Q: What does r²SCAN+rVV10 give for B₂SeS₂ [I4̄, #82]?
A: The atomic volume is 19.6 A^3/atom.

Q: What does r2SCAN give for RuAl2Si [Pna21]?
A: The atomic volume is 15.0 A^3/atom.

Q: What does r2SCAN give for GeMo₂N₄ [Fdd2, #43]?
A: The atomic volume is 10.8 A^3/atom.

Task: estimate the r2SCAN result for SrPtAs₂O₅ [Pnma, #62].
Answer: atomic volume 17.4 A^3/atom